Calculations on a single Pb atom adsorbed on unsupported monolayer h-BN with an O-substituted B vacancy (3 rim sites occupied by O) with r2SCAN+rVV10 (remark: not checked against measurements; assumes that the spin changes freely) yield a barrier to pass through the sheet from where it lands of 5.98 eV.

Calculations on the point defect Wᵢ in 1T-hafnium(IV) sulfide (P3̄m1) with r2SCAN+rVV10 with HSE06 band edges (remark: a lower state may be missing) yield a zero phonon line (electron capture at charge +3) of 1.05 eV, a relaxation energy (electron capture at charge +3) of 0.31 eV, a mean phonon energy (electron capture at charge +3) of 21 meV, a lower bound on the Huang Rhys factor (electron capture at charge +3) of 14.8, a classical barrier to nonradiative capture (electron capture at charge +3) of 0.44 eV and an emission width at 300 K (electron capture at charge +3) of 0.31 eV.

With r²SCAN, we obtain for the point defect Oᵢ in 4H-carborundum (neutral defect in the 4H polytype) (remark: rough, as an atom is too loosely held to be harmonic; its structure depends on the supercell's size) an on-site force constant of O (softest direction) of 1.6 eV/Å², an on-site force constant of O (intermediate direction) of 12.9 eV/Å² and an on-site force constant of O (stiffest direction) of 71.6 eV/Å².

Calculations on the point defect Sn(Al) in α-aluminum(III) oxide (charge state 0, total spin 1/2, approximate point group C3) with DD-PBE0 on HSE06 geometries (remark: this charge is never the stable one) yield a net spin on all the Al atoms of 0.01 electrons, a net spin on all the O atoms of 0.58 electrons and a net spin on all the Sn atoms of 0.41 electrons.

With RPBE, we obtain for a regular Si-O bond near the interface of SiO2 on GaN(1-100) (1.3 Å into the amorphous SiO2 from interface 1, total charge 0, reaction: Si-O + H2 → Si-H + H-O) (remark: one path at one site in one model; not checked against measurements) an energy of the initial state relative to the neutral site alone and H2 in the gas of 0.53 eV, an energy of the transition state relative to the neutral site alone and H2 in the gas of 3.21 eV and an energy of the final state relative to the neutral site alone and H2 in the gas of 1.94 eV.

With r²SCAN, we obtain for the (N(O)–Hᵢ) defect complex in monoclinic hafnium(IV) oxide (O site (3 × Hf, 2.04–2.14 Å), q = 0) a Bader charge of Hf (mean over 2 atoms 2.2 Å from the defect's centre) of 2.62 e, a Bader charge of Hf (one atom 2.3 Å from the defect's centre) of 2.62 e, a Bader charge of O (one atom 2.4 Å from the defect's centre) of -1.30 e, a Bader charge of O (mean over 2 atoms 2.6 Å from the defect's centre) of -1.36 e, a Bader charge of O (mean over 2 atoms 2.7 Å from the defect's centre) of -1.29 e and a Bader charge of O (one atom 2.9 Å from the defect's centre) of -1.35 e.

Calculations on CH₃OH* dissociation into CH₃* and OH* on Ir(211) with harmonic transition-state theory on rev-vdW-DF2 (remark: this method missed its lab check on barriers) yield a log10 of the forward rate constant in s⁻¹ (200 °C) of -2.1, a log10 of the forward rate constant in s⁻¹ (300 °C) of 0.5, a log10 of the forward rate constant in s⁻¹ (400 °C) of 2.3, a log10 of the backward rate constant in s⁻¹ (300 °C, per site at unit coverages) of -10.3 and a log10 of the reaction probability per collision from the gas (300 °C) of -8.0.

Calculations on a Cl atom (bonded to 3 W of the surface; one of 2 alike) of reacted Cl2 (split into 2 × Cl (on W)) on uncovered (110) face of tungsten (surface coverage 0.88 nm⁻²) with RPBE ΔSCF on r2SCAN+rVV10 geometries (remark: its lab check passed, but had no case like this; other products may be lower) yield a core-level Cl 2p3/2 binding energy (from the Fermi level, calibrated to one measured line) of 199.68 eV.